Simulation summary

compound	symmetry	system	theory	lowest optical-branch frequency at the BZ center (negative for an imaginary mode) [1/cm]
Hf$_{3}$Co$_{2}$Cu	P4/mmm	-	r²SCAN	48.41
Mg$_{3}$BN$_{3}$ (magnesium boronitride)	P4/mmm	under an applied pressure of 16 GPa	PET-MAD-S 1.6 (machine-learned potential)	150.4